Simulation summary

Task: estimate the r2SCAN result for the (0001) surface of NiV3O6 [R-3].
Answer: surface energy 0.96 J/m2